transition-state theory on rev-vdW-DF2//r²SCAN+rVV10 run on amorphous SiO2 with 4.1 OH per nm², C6H6 adsorbed, 1.45 nm² cell, gas at 10 Pa (remark: not checked against measurements; one patch of a glass that a learned potential made; the slab has a lower form) finished: common logarithm of the fraction of sites occupied by the intact molecule at equilibrium at 250 °C, disregarding reactions = -5.8
r²SCAN+rVV10//rev-vdW-DF2 run on the reaction Ru(tmm)(CO)2* → Ru(tmm)(CO)* + CO* on Ru(0001), tmm: trimethylenemethane (remark: the same calculation in rev-vdW-DF2 missed its lab check; the barrier may be too low, as DFT didn't follow the whole path) finished: activation energy from the adsorbed reactant = 0.44 eV
HSE06 + Boltzmann transport with a constant mean free path run on Tl (space group P6₃/mmc), at the r2SCAN equilibrium geometry (remark: not checked against measurements) finished: [ρ(B) − ρ(0)]/ρ(0) (orbital, B ⊥ J, mean of three axes, Bλ = 100 T nm) = 1.4 %, [ρ(B) − ρ(0)]/ρ(0) (orbital, B ⊥ J, mean of three axes, Bλ = 1000 T nm) = 30 %, orbital Δρ/ρ (B ∥ I, three-axis average, Bℓ = 100 T nm) = 0.64 %, orbital Δρ/ρ (B ∥ I, three-axis average, Bℓ = 1000 T nm) = 12 %
HSE06 on r²SCAN geometries (VASP) run on InP (indium phosphide) (space group F-43m), H in an interstitial site at the intrinsic (111) stacking fault, net charge +1 e (remark: not checked against measurements; uncertain by about 0.005 eV from the potential step across the fault) finished: minimum segregation energy over sites in the planar fault, for the side of the polar fault on which the defect has the lower energy, negative if bound to the fault = -0.047 eV
HSE06 on r²SCAN+rVV10 geometries run on P21/c monoclinic phase of Hf₀.₅Zr₀.₅O₂ with Si dopants occupying 6.25% of cation sites, epitaxially strained to the (001) plane of the polar phase at -1% biaxial strain, in its own lowest-energy orientation, single Hf₁₅Zr₁₅Si₂O₆₄ SQS (remark: not checked against measurements; the monoclinic phase is strongly distorted) finished: calculated band-gap energy (counting any defect levels) = 5.67 eV
optB88-vdW//r²SCAN+rVV10 run on pristine W(110), reaction HfCl4 → HfCl3* + Cl* at a full inhibitor layer of pyrrole (bound by pyrrole → C4H4N* + ½ H2; 4.7 per nm²), supercell area of 1.48 nm² (remark: not checked against measurements) finished: transition-state level, with the zero of energy at the separated reactants = 0.68 eV, surface reaction barrier starting from the adsorbed state = 1.44 eV, shift of the transition-state energy by the inhibitor, inhibited less uninhibited surface, each at its best site = 3.13 eV, final-state energy with products adsorbed, relative to reactants at infinite separation = 0.32 eV
rev-vdW-DF2 run on bare silicon (001) surface with a 2×1 reconstruction, band of the bend of SiH bonded to two Cl and Ge (the higher in wavenumber of 2 such; one mode per cell) at the reacting site after the step SiH2Cl2(g) → SiHCl2* + H* (at neighbouring atoms of two dimers in one row (bare Ge and bare Ge)), simulation cell of 2.4 nm² (remark: the product may have lower forms) finished: harmonic vibrational wavenumber ν̃ = 741 cm⁻¹
r²SCAN+rVV10 run on T-phase (P4mm) KNbO₃ (001) layer between two grounded Pd (001) contacts, 17 cation planes thick, ending in NbO2, fcc Pd strained to fit the film, abrupt single-domain model, planes counted from the interface that the polarization points away from (remark: not checked against measurements) finished: out-of-plane polar cation–anion displacement in cation layer 13 = 0.11 angstrom, out-of-plane polar cation–anion displacement in cation layer 14 = 0.06 angstrom, out-of-plane polar cation–anion displacement in cation layer 15 = 0.09 angstrom, out-of-plane polar cation–anion displacement in cation layer 16 = 0.02 angstrom, out-of-plane polar cation–anion displacement in cation layer 17 = 0.12 angstrom
r2SCAN run on low-density a-InGaZnO₄ model with ρ = 5.24 g·cm⁻³, O atom (bonded to 1 In, 1 Ga and 1 Zn; 3.53 Å from the defect) at an O vacancy (charge 0; the missing O was bonded to 1 In and 2 Zn; nearest metals In at 1.7 Å, Zn at 1.7 Å, Zn at 2.9 Å, Ga at 3.1 Å and Ga at 3.3 Å) (remark: not checked against measurements; a learned potential made the glass; with the core hole its sign may differ) finished: initial-state O 1s core-level shift (CLS) from the mean O binding energy in the defect-free film = -0.06 eV, O 1s binding energy shift without final-state effects, relative to the same atom in the absence of the defect = -0.12 eV
HSE06 run on monoclinic HfO2 (space group P21/c), interstitial N next to interstitial N, in its lowest form at each charge (remark: not checked against measurements) finished: charge-state transition level (4+/2+) referenced to the VBM = 1.03 eV, pressure coefficient of the (+4/+2) transition level relative to the valence band maximum = 8 meV/GPa, pressure coefficient of E_C − ε(+4/+2) = -7 meV/GPa
r²SCAN+rVV10 run on one Kr atom on free-standing monolayer h-BN with a ten-atom hole (two fused rings) whose 8 rim atoms each carry one H, the relaxed defect's two sides differ, and one is called the upper, in its physisorption well on the upper side finished: height above the sheet's mid-plane = 2.36 Å, in-plane offset d_∥ relative to the defect center = 0.62 angstrom, q_Bader(Kr) = 0.00 e, distance d(Kr–H) from the guest Kr to the sheet's closest H = 3.22 angstrom, distance d(Kr–N) from the guest Kr to the sheet's closest N = 3.71 angstrom, maximum atomic displacement in the sheet = 0.29 angstrom
rev-vdW-DF2 run on Al(CH₃CH(CH₂)CH₃)Br* → AlBr* + CH₃CH(CH₂)CH₃* on the Al-terminated γ-TiAl(110) surface (remark: this method puts whole depositions too far uphill) finished: ΔE of reaction with adsorbates at infinite separation = 0.38 eV
rev-vdW-DF2//r²SCAN+rVV10 run on amorphous Si3N4 with 4.3 NH2 and 4.3 NH per nm², reaction [C5H7O2]* + Hf(NO3)4 → NO3* + [C5H7O2]Hf(NO3)3 at a full inhibitor layer of acetylacetone (enol) (bound by Hacac + NH2* → C5H7O2* + NH3; 3.4 per nm²), less one molecule per cell,, 1.16 nm² cell (remark: not checked against measurements; from a constrained structure, not a true saddle; its edge-sharing tetrahedra may be unusually reactive; one patch of a glass that a learned potential made; the slab has a lower form) finished: transition-state level, with the zero of energy at the separated reactants = 1.31 eV, surface reaction barrier starting from the adsorbed state = 2.82 eV
r2SCAN run on amorphous In-Ga-Zn oxide (In:Ga:Zn = 2:1:2), O atom (bonded to 2 In and 2 Zn; 2.86 Å from the defect) at an O vacancy holding one H (charge +1; as H on metal; the missing O was bonded to 3 In and 1 Ga; nearest metals Ga at 1.9 Å, In at 2.2 Å, In at 2.4 Å, In at 2.5 Å and Ga at 3.4 Å) (remark: not checked against measurements; a learned potential made the glass; without the cell's charged background, about 0.2 eV higher per unit of positive charge; with the core hole its sign may differ) finished: initial-state O 1s core-level shift (CLS) from the mean O binding energy in the defect-free film = 0.34 eV, O 1s binding energy shift without final-state effects, relative to the same atom in the absence of the defect = 0.06 eV
harmonic transition-state theory on r²SCAN+rVV10//rev-vdW-DF2 run on conversion of surface-bound Al(CH₃)₃ and RhCl₃ into surface-bound Al(CH₃)₃Cl and RhCl₂ on Rh(111) (remark: the same calculation in rev-vdW-DF2 missed its lab check on barriers; a pose with a barely broken bond is lower; close to its periodic image, so may depend on the cell's size; only an estimate, as no saddle converged; the slab's lower magnetic state isn't used; further bonds break past the saddle) finished: log10 k_b (s⁻¹ per site, unit coverages) at 300 °C = 13.1
HSE06 run on Si₂N₂O (space group Cmc2₁), vacant Si site (Va_Si), total magnetic moment 0 μB for q = 0 and 1 μB for q = -1, metastable configuration at q = 0 (remark: a lower electronic state was found; one charge is never the lowest (negative U); such barriers missed their lab check, and real ones can be far lower) finished: Marcus hole-capture barrier, q = -1 = 0.05 eV
r2SCAN run on BN (space group F-43m), perfect dislocation with an angle of 60° between Burgers vector and line direction, 1/2⟨110⟩(111) slip system, line along ⟨110⟩, most stable core structure found, dipole array with a core–core distance of 12 Å (remark: not checked against measurements) finished: minimum B-N bond length in the N core = 1.44 angstrom, longest B–N bond length in the N dislocation core = 1.79 angstrom, d_N-N (N core) = 1.47 angstrom
PBEsol run on Cu (space group Fm-3m), Ru on Cu's site at the 1/2⟨110⟩ edge dislocation, Burgers vector 1/2⟨110⟩, line along ⟨112⟩, glide plane (111), one defect per 8.7 Å of line (remark: the same calculation in r2SCAN missed its lab check) finished: defect–dislocation binding energy, positive for attraction = 0.06 eV
r²SCAN+rVV10 run on shorted Al₀.₆₇Sc₀.₃₃N thin-film capacitor (wurtzite structure, (0001) orientation) with WN(0001) electrodes terminated by tungsten, 8 cation planes thick, ordered alloy with zigzag chains of the rarer cation, NiAs-type WN strained to fit the film, abrupt single-domain model, at the interface that the polarization points away from (remark: not checked against measurements) finished: 2D density of N(film)···W(electrode) close contacts = 25.3 per nm², shortest distance from a film nitrogen atom to an electrode tungsten atom = 2.26 angstrom, average N(film)–W(electrode) bond length = 2.33 angstrom, 2D density of Al(film)···W(electrode) close contacts = 14.5 per nm², shortest distance from a film aluminum atom to an electrode tungsten atom = 2.64 angstrom, average Al(film)–W(electrode) bond length = 2.86 angstrom
HSE06 on r²SCAN geometries run on 3C-SiC (space group F-43m) doped with 1.8×10²¹ cm⁻³ N occupying 3.7% of the Si sites, ordered doping, neutral 3m-symmetry centers, lattice parameters constrained to undoped r2SCAN values, excluding spin-orbit coupling (remark: not checked against measurements) finished: M_tot per dopant = 1 μ_B, on-site magnetic moment of nitrogen = 0.21 μ_B, moment carried by the atoms neighbouring nitrogen = 0.29 μ_B
r2SCAN run on Mo (space group Im-3m), under a constant hydrostatic pressure of 4 GPa, in tension along [111], other stresses relaxed, stress and strain counted from the hydrostatic state finished: shortest interatomic distance d(Mo–Mo) at the highest stress for pairs that were neighbours before straining = 2.64 angstrom, longest Mo–Mo bond length at peak stress (bonds as defined in the unstrained crystal) = 3.40 angstrom
binary-encounter-Bethe (BEB) theory on Hartree-Fock orbitals with an ωB97M-V threshold run on gaseous Si2H3, name: disilenyl radical (remark: not checked against measurements) finished: total electron impact ionisation cross-section at 10 eV = 0.560 Å², total electron impact ionisation cross-section at 12 eV = 1.53 Å², total electron impact ionisation cross-section at 15 eV = 3.12 Å², total electron impact ionisation cross-section at 20 eV = 5.31 Å², total electron impact ionisation cross-section at 30 eV = 7.88 Å², total electron impact ionisation cross-section at 50 eV = 9.03 Å²
HSE06+rVV10 on r²SCAN+rVV10 geometries run on Sc atom adsorbed on free-standing graphene containing a divacancy with 4 N-for-C substitutions around its edge (remark: the same calculation in r2SCAN+rVV10 missed its lab check) finished: adsorption energy at the most stable site, relative to the isolated atom (positive = bound) = 8.30 eV, transition-state energy relative to the isolated atom, for passage through the sheet = -7.34 eV, energy of the lowest-energy site referenced to the adatom on the pristine sheet = -7.10 eV, relative energy of the pass-through transition state (zero: adatom on pristine sheet) = -6.15 eV
r2SCAN run on hexagonal La₂O₃, Sb-on-La substitution (Sb_La), lowest-energy structure taken separately for each charge (remark: not checked against measurements) finished: minimum principal component of the elastic dipole tensor, charge state +2, Fermi level at the valence band maximum (positive for expansion) = -6.8 eV, intermediate principal value of the force dipole tensor (elastic dipole, positive for dilation of the crystal) in the +2 charge state, E_F at the valence band top = -6.3 eV, highest elastic dipole principal value for the defect with charge +2, Fermi level at the top of the valence band (expansion positive) = 5.3 eV